crystal  space group  system  method  remark  ¹³C Fermi contact term a [MHz]  anisotropic ¹³C HFC A_aniso (A∥ = A_iso + 2A_aniso) [MHz]  atomic spin population (Voronoi partitioning) [electrons]  integrated s spin density inside the atomic PAW sphere [electrons]  p-orbital spin population in the atom's PAW sphere [electrons]
4H-SiC  P6_3mc, No. 186  H_{i}-As_{Si} associate, 4H polytype, charge +1, spin 1/2, on the quasi-cubic site of Si, about Cs symmetry, nucleus: C with 3 Si at 1.89 to 1.91 Å and 1 As at 1.92 Å, 1.92 Å from the atom with the most spin, mean of 2 alike  hybrid DFT (HSE06)  this charge is never the stable one  14.8  6.14  0.058  0.003  0.027